Computed values

- ZnInAlSe$_{4}$ [I$\bar{4}$], free holes: r2SCAN+SOC thermoelectric power (TEP) at 300 K with doping of 1e+18 per cubic centimetre 474 μV K⁻¹, thermoelectric power (TEP) at 300 K with doping of 1e+19 per cubic centimetre 291 μV K⁻¹, thermoelectric power (TEP) at 300 K with doping of 1e+20 per cubic centimetre 169 μV K⁻¹, thermoelectric power (TEP) at 300 K with doping of 1e+21 per cubic centimetre 85 μV K⁻¹
- Sr$_{2}$Al$_{2}$GeO$_{7}$ [P2$_{1}$], free holes: HSE06+SOC (remark: The holes are so heavy that they may hop rather than move in bands, which the calculation assumes) thermoelectric power (TEP) at 300 K with doping of 1e+18 per cubic centimetre 716 μV K⁻¹, thermoelectric power (TEP) at 300 K with doping of 1e+19 per cubic centimetre 518 μV K⁻¹, thermoelectric power (TEP) at 300 K with doping of 1e+20 per cubic centimetre 322 μV K⁻¹, thermoelectric power (TEP) at 300 K with doping of 1e+21 per cubic centimetre 139 μV K⁻¹
- alpha-Ga4GeO8 [C2/m], electrons: HSE06+SOC thermoelectric power (TEP) at 300 K with doping of 1e+18 per cubic centimetre -336 μV K⁻¹, thermoelectric power (TEP) at 300 K with doping of 1e+19 per cubic centimetre -153 μV K⁻¹, thermoelectric power (TEP) at 300 K with doping of 1e+20 per cubic centimetre -42 μV K⁻¹
- AgCuZrTe$_{3}$ [C2/m], free holes: HSE06+SOC thermoelectric power (TEP) at 300 K with doping of 1e+18 per cubic centimetre 398 μV K⁻¹, thermoelectric power (TEP) at 300 K with doping of 1e+19 per cubic centimetre 210 μV K⁻¹, thermoelectric power (TEP) at 300 K with doping of 1e+20 per cubic centimetre 77 μV K⁻¹, thermoelectric power (TEP) at 300 K with doping of 1e+21 per cubic centimetre 30 μV K⁻¹
- Sr$_{2}$MgSbAs [Cmc2$_{1}$], free holes: r2SCAN+SOC thermoelectric power (TEP) at 300 K with doping of 1e+18 per cubic centimetre 462 μV K⁻¹, thermoelectric power (TEP) at 300 K with doping of 1e+19 per cubic centimetre 270 μV K⁻¹, thermoelectric power (TEP) at 300 K with doping of 1e+20 per cubic centimetre 118 μV K⁻¹, thermoelectric power (TEP) at 300 K with doping of 1e+21 per cubic centimetre 32 μV K⁻¹
- SrTe$_{3}$O$_{8}$ [P4$_{2}$/m], free holes: HSE06+SOC thermoelectric power (TEP) at 300 K with doping of 1e+18 per cubic centimetre 632 μV K⁻¹, thermoelectric power (TEP) at 300 K with doping of 1e+19 per cubic centimetre 434 μV K⁻¹, thermoelectric power (TEP) at 300 K with doping of 1e+20 per cubic centimetre 240 μV K⁻¹, thermoelectric power (TEP) at 300 K with doping of 1e+21 per cubic centimetre 65 μV K⁻¹
- Tl$_{2}$PbZrSe$_{4}$ [C2/c], conduction electrons: r2SCAN+SOC (remark: The undoped crystal's own electrons and holes change the coefficient by 10 μV/K or more up to 10¹⁸ per cm³ at 900 K, and the second set's often at heavier doping and lower temperature too. Those values hang on the gap, and on giving electrons and holes the same relaxation time. r2SCAN usually makes a gap too narrow. HSE06 gives these bands a gap of 0.82 eV) thermoelectric power (TEP) at 300 K with doping of 1e+18 per cubic centimetre -375 μV K⁻¹, thermoelectric power (TEP) at 300 K with doping of 1e+19 per cubic centimetre -187 μV K⁻¹, thermoelectric power (TEP) at 300 K with doping of 1e+20 per cubic centimetre -56 μV K⁻¹, thermoelectric power (TEP) at 300 K with doping of 1e+21 per cubic centimetre -20 μV K⁻¹
- C$_{8}$H$_{8}$Cl$_{2}$N$_{4}$Zn [Ccce], conduction electrons: HSE06+SOC thermoelectric power (TEP) at 300 K with doping of 1e+18 per cubic centimetre -643 μV K⁻¹, thermoelectric power (TEP) at 300 K with doping of 1e+19 per cubic centimetre -445 μV K⁻¹, thermoelectric power (TEP) at 300 K with doping of 1e+20 per cubic centimetre -252 μV K⁻¹, thermoelectric power (TEP) at 300 K with doping of 1e+21 per cubic centimetre -90 μV K⁻¹